First-principles data

r²SCAN-D4//PBE0-D3(BJ) gives the gas-phase reaction ScCl3(OMe2) → ScCl3 + Me2O (remark: not checked against measurements) a bond dissociation energy at 298 K (as an enthalpy) of 140.1 kJ mol⁻¹.
r2SCAN gives B segregated to the coincidence interface between Mo(110) and Si-terminated 3C-SiC(111) (Γ = 1/0.84 atoms/nm², 6:5 interface supercell, twisted by 19.5°, SiC lattice strained 2.3% and 0.2%) (remark: not checked against measurements; an idealized interface, with no sites tried inside the SiC) an E_seg at the most stable segregation site, relative to an interstitial site in bulk Mo (negative if bound) of -2.12 eV.
RPBE//r²SCAN+rVV10 predicts that the reaction W(CO)6 → W(CO)5* + CO* (dissociative adsorption) on bare W(110) (1.13 nm² cell) (remark: not checked against measurements) has a ΔE_rxn from the separated reactants to the product of -2.57 eV.
r²SCAN+rVV10 predicts that AlN (wurtzite), Y content 8.33% of cation sites ((0001)-oriented film at +3% biaxial strain, single Al44Y4N48 special quasirandom structure, monodomain) (remark: this method missed its lab check) has an effective piezoelectric coefficient d33,f of a clamped film along the film normal of 8.99 pm/V.
RPBE at r²SCAN's lattice predicts that the Hf_Al–H_i pair in α-aluminium oxide in No. 167 (C1 geometry, q = -2) has a H–Al bond length at the defect of 1.642 Å.
HISS predicts that an O vacancy with added H near the interface of amorphous Al2O3 on amorphous InGaZnO4 (6.6 Å into the amorphous InGaZnO4 from interface 2) (remark: one site in one model; includes a wider rearrangement of the stack; the passivant doesn't stay bonded at the defect; not checked against measurements) has an energy released on binding a free H atom, with the defect in charge state +1 both before and after of 3.16 eV and an Eb(H) at EF = EC of a-InGaZnO4 (vs. free H atom, Eb > 0 means bound) of 2.45 eV.
ωB97M-V/SMD//B3LYP-D4 gives the aqueous cleavage of the Sn-O bond of Sn(CH3)(OH)2-OSn(OH)2CH3 (a cluster model of a tin-oxo resist) by F⁻ (3 further explicit waters, etchant at 1 mol/L, a path on which the metal first binds the new group) (remark: this method missed its lab check; includes the metal's uptake of water; the metal may hold too few waters; forms with a further bridge, which can be much lower, were left out) a relative electronic energy of the pre-reactive complex (separated reactants set to zero) of -68.3 kJ mol⁻¹, an Eel(TS1, Sn-F formation) − Eel(separated reactants) of -67.5 kJ mol⁻¹, a ΔEel of the intermediate vs. separated reactants (scissile bond intact, new non-aqua ligand on the metal) of -118.8 kJ mol⁻¹, a ΔE(TS2, Sn–O cleavage) relative to separated reactants of -76.7 kJ mol⁻¹ and an electronic energy of the product complex relative to the isolated reactants of -84.2 kJ mol⁻¹.
r2SCAN gives a Ga atom (neighbours O at 1.85, 1.85, 1.86 and 1.93 Å; nearest metal Ga at 3.02 Å; 2.45 Å from the defect) at interstitial H (charge +1; as a hydroxyl; nearest metals Ga at 2.5 Å, Zn at 2.7 Å, In at 2.9 Å, Ga at 3.0 Å and In at 3.0 Å) in low-density non-crystalline InGaZnO4 (mass density 5.24 g/cm³) (remark: such values missed their lab check; a learned potential made the glass) a ⁷¹Ga QCC (C_Q) of 20.6 MHz and an electric field gradient asymmetry parameter of 0.45.